{"formula": "PtPdAgB (112̄0) surface", "sg": "R3m", "case": "6.1-Å-thick slab", "xc": "DFT-PBEsol", "surface energy [J/m^2]": 1.5}
{"formula": "FePtPdNi (100) surface", "sg": "I4̄m2", "case": "3.8-Å-thick slab", "xc": "EAM (force field)", "surface energy [J/m^2]": 2.1}